| Formula | Theory | Length of the reacting Os–O bond in the first reactant [Å] | Mayer bond order (MBO) of the reactive Os–O bond in the first reactant | net charge on the Os atom in reactant 1 by Hirshfeld partitioning [e] |
|---|---|---|---|---|
| vapor-phase conversion of OsO4 and CO to OsO3 and CO2 via oxygen transfer | ωB97X-D3(BJ) | 1.69 | 1.77 | 0.97 |